Formula; Symmetry; Case; Functional; Result
W2PtPd3; Pmm2; -; MS0; calculated band gap 0.00 eV
In6Ga4As3P5Sb2; Cm; -; SevenNet-l3i5+D3(BJ) (machine-learned potential); "longitudinal speed of sound in a polycrystal 4.179 km/s; transverse speed of sound in a polycrystal 2.159 km/s; elastic Debye temperature 243.4 K"
Cs2KInCl6; Fm-3m; (110) surface, 7.7 Å film; HSE; calculated smallest direct gap 4.966 eV
ZnSr2Ba; P4/mmm, no. 123; -; MACE-MPA-0 (machine-learned potential); "shear modulus (Hill average) 10.35 GPa; Young's modulus (Hill average) 25.97 GPa; elastic constant C11 39.93 GPa; elastic constant C12 4.72 GPa; elastic constant C13 10.84 GPa; elastic constant C33 27.14 GPa"